DFT results

cubic perovskite TiSrO3, +1% strain applied along the [001] axis by r2SCAN0 → calculated minimum direct band gap 4.603 eV [lab value: unstrained TiSrO3 (Pm-3m): smallest direct gap = 3.74 eV (photoelectrolysis quantum efficiency)]
Ti2Sr2Sb2OF2 [#139], ε_biax = +1.5% in the (001) plane by GGA-PBE → relative change in the (001) interplanar spacing -1.653 %
Cd6S2Se3Te [#156] by Stillinger-Weber (force field) → Voigt–Reuss–Hill shear modulus 30.57 GPa, isotropic Young's modulus in the Voigt–Reuss–Hill (VRH) scheme 76.95 GPa, elastic stiffness c11 94.07 GPa, elastic stiffness c12 33.35 GPa, elastic stiffness c13 30.36 GPa, elastic stiffness c33 102.2 GPa
W3MoS6Se2 [Imm2], +1% biaxial strain in the (010) plane by MS2 → calculated minimum direct band gap 1.094 eV
α-MoO3 [#62] by SCAN (remark: doubtful: it includes the strain energy of another functional's geometry) → formation energy -2.10 eV/atom [lab value: formation enthalpy = -746.1 kJ/mol (298 K)]
Ni4CuSn5 [P4/m] by TPSS → formation energy 0.00 eV/atom
Zn5CdTe6 [#156] by GGA-PBEsol → calculated E_gap 0.73 eV
ZrTe2I2, sheet by r²SCAN → hole conductivity effective mass (directional harmonic mean) 1.939 m_e